First-principles data

1. Be2SnSiAs4 [I-4], electrons: HSE06+SOC highest power factor over relaxation time (300 K) 7.9 ×10¹⁰ W/(m K² s), highest power factor over relaxation time (600 K) 31 ×10¹⁰ W/(m K² s), highest power factor over relaxation time (900 K) 65 ×10¹⁰ W/(m K² s)
2. rock-salt SnSe [Fm-3m], holes: r2SCAN+SOC (remark: The undoped crystal's own electrons and holes change the coefficient by 10 μV/K or more up to 10¹⁸ per cm³ at 300 K, up to 10¹⁹ at 600 K and up to 10²⁰ at 900 K, and the second set's often at heavier doping and lower temperature too. Those values, of which some even have their sign reversed, hang on the gap, and on giving electrons and holes the same relaxation time. r2SCAN usually makes a gap too narrow. HSE06 gives these bands a gap of 0.20 eV) highest power factor over relaxation time (with a coefficient of at least 100 microvolt per K, 300 K) 21 ×10¹⁰ W/(m K² s), highest power factor over relaxation time (with a coefficient of at least 100 microvolt per K, 600 K) 81 ×10¹⁰ W/(m K² s)
3. Tl3SbS4 [P-1], electrons: r2SCAN+SOC highest power factor over relaxation time (300 K) 5.0 ×10¹⁰ W/(m K² s), highest power factor over relaxation time (600 K) 14 ×10¹⁰ W/(m K² s), highest power factor over relaxation time (900 K) 21 ×10¹⁰ W/(m K² s)
4. K3AuGe4 [Pmmn], electrons: HSE06+SOC highest power factor over relaxation time (300 K) 9.8 ×10¹⁰ W/(m K² s), highest power factor over relaxation time (600 K) 25 ×10¹⁰ W/(m K² s), highest power factor over relaxation time (900 K) 39 ×10¹⁰ W/(m K² s)
5. antiferroelectric ZrPbO$_{3}$, mobile electrons: r2SCAN+SOC highest power factor over relaxation time (300 K) 4.8 ×10¹⁰ W/(m K² s), highest power factor over relaxation time (600 K) 13 ×10¹⁰ W/(m K² s), highest power factor over relaxation time (900 K) 22 ×10¹⁰ W/(m K² s)
6. La$_{3}$ONSe$_{2}$ [C2/m, no. 12], hole-type charge carriers: HSE06+SOC highest power factor over relaxation time (300 K) 8.3 ×10¹⁰ W/(m K² s), highest power factor over relaxation time (600 K) 13 ×10¹⁰ W/(m K² s), highest power factor over relaxation time (900 K) 17 ×10¹⁰ W/(m K² s)
7. sillimanite (Al2SiO5) [Pnma], electrons: HSE06+SOC highest power factor over relaxation time (300 K) 2.7 ×10¹⁰ W/(m K² s), highest power factor over relaxation time (600 K) 7.6 ×10¹⁰ W/(m K² s), highest power factor over relaxation time (900 K) 14 ×10¹⁰ W/(m K² s)
8. pyrochlore Sn$_{2}$Bi$_{2}$O$_{7}$, mobile electrons: HSE06+SOC highest power factor over relaxation time (with a coefficient of at least 100 microvolt per K, 300 K) 2.8 ×10¹⁰ W/(m K² s), highest power factor over relaxation time (with a coefficient of at least 100 microvolt per K, 600 K) 12 ×10¹⁰ W/(m K² s)
9. Li3SbO4 [P2/c], holes: r2SCAN+SOC highest power factor over relaxation time (300 K) 29 ×10¹⁰ W/(m K² s), highest power factor over relaxation time (600 K) 41 ×10¹⁰ W/(m K² s), highest power factor over relaxation time (900 K) 43 ×10¹⁰ W/(m K² s)
10. SnTeSe$_{4}$ [P2/m, no. 10], mobile electrons: HSE06+SOC highest power factor over relaxation time (with a coefficient of at least 100 microvolt per K, 300 K) 2.5 ×10¹⁰ W/(m K² s), highest power factor over relaxation time (with a coefficient of at least 100 microvolt per K, 600 K) 7.4 ×10¹⁰ W/(m K² s), highest power factor over relaxation time (with a coefficient of at least 100 microvolt per K, 900 K) 19 ×10¹⁰ W/(m K² s)
11. Zn2OS [I-42d], electrons: HSE06+SOC highest power factor over relaxation time (300 K) 1.9 ×10¹⁰ W/(m K² s), highest power factor over relaxation time (600 K) 5.1 ×10¹⁰ W/(m K² s), highest power factor over relaxation time (900 K) 9.2 ×10¹⁰ W/(m K² s)
12. ScSiSe3 [R-3], holes: r2SCAN+SOC (remark: The undoped crystal's own electrons and holes change the coefficient by 10 μV/K or more up to 10¹⁸ per cm³ at 900 K, and the second set's often at heavier doping and lower temperature too. Those values hang on the gap, and on giving electrons and holes the same relaxation time. r2SCAN usually makes a gap too narrow. HSE06 gives these bands a gap of 2.02 eV) highest power factor over relaxation time (300 K) 20 ×10¹⁰ W/(m K² s), highest power factor over relaxation time (600 K) 27 ×10¹⁰ W/(m K² s), highest power factor over relaxation time (900 K) 28 ×10¹⁰ W/(m K² s)